DFT results

## high-pressure cubic palladium difluoride, temperature: 300, mass of: Pd, mass: 58.7
Boltzmann equation in r2SCAN, with Pd's mass set to 58.7 results
remark: without scattering by spins
κl,b (300 K, BTE, r2SCAN, mass substitution on one element): 10.52 W/mK
κL along c at room temperature (r2SCAN BTE, mass of one atomic species changed): 10.52 W/mK

## Mg3VS4 (space group Pm-3m), temperature: 300, mass of: V, mass: 24.3
Boltzmann equation in r2SCAN+rVV10, with V's mass set to 24.3 results
remark: without scattering by spins
κl,b (300 K, BTE, r2SCAN, mass substitution on one element): 24.58 W/mK
κL along c at room temperature (r2SCAN BTE, mass of one atomic species changed): 24.58 W/mK

## Sn2IrO6 (space group P42/mnm), temperature: 300, mass of: Sn, mass: 72.6
Boltzmann equation in r2SCAN, with Sn's mass set to 72.6 results
remark: without scattering by spins
κl,b (300 K, BTE, r2SCAN, mass substitution on one element): 29.13 W/mK
κL along c at room temperature (r2SCAN BTE, mass of one atomic species changed): 40.70 W/mK

## GaIrTeO6 (space group P42nm), temperature: 300, mass of: Ir, mass: 114.8
Boltzmann equation in r2SCAN, with Ir's mass set to 114.8 results
remark: without scattering by electrons
κl,b (300 K, BTE, r2SCAN, mass substitution on one element): 21.03 W/mK
κL along c at room temperature (r2SCAN BTE, mass of one atomic species changed): 27.46 W/mK

## ordered Sr0.5Ca0.5CoN (space group P4/mmm), temperature: 300, mass of: Ca, mass: 87.6
Boltzmann equation in r2SCAN, with Ca's mass set to 87.6 results
remark: without scattering by spins
κl,b (300 K, BTE, r2SCAN, mass substitution on one element): 9.66 W/mK
κL along c at room temperature (r2SCAN BTE, mass of one atomic species changed): 59.97 W/mK

## ZnCoS2 (space group P-4m2), temperature: 300, mass of: Co, mass: 55.9
Boltzmann equation in r2SCAN, with Co's mass set to 55.9 results
remark: without scattering by spins
κl,b (300 K, BTE, r2SCAN, mass substitution on one element): 43.08 W/mK
κL along c at room temperature (r2SCAN BTE, mass of one atomic species changed): 38.62 W/mK

## AlCr(BO3)2 (space group R-3), temperature: 300, grain: 20, mass of: B, mass: 27.0
Boltzmann equation in r2SCAN, with B's mass set to 27 results
remark: without scattering by spins
κl,b (300 K, BTE, r2SCAN, mass substitution on one element): 41.93 W/mK
κL along c at room temperature (r2SCAN BTE, mass of one atomic species changed): 34.19 W/mK
κl,avg (T = 300 K, grain size 20 nm, BTE/r2SCAN, mass of one species altered): 12.21 W/mK